DFT results

DFT-r2SCAN gives Gd at the Ge position in rutile germanium(IV) oxide [P4_2/mnm, No. 136] a minimum Gd–O interatomic distance in charge state 0 of 2.05 Å, a Gd off-site displacement, q = 0 of 0.41 Å, a minimum Gd–O interatomic distance in charge state -1 of 2.09 Å and a Gd off-site displacement, q = -1 of 0.35 Å.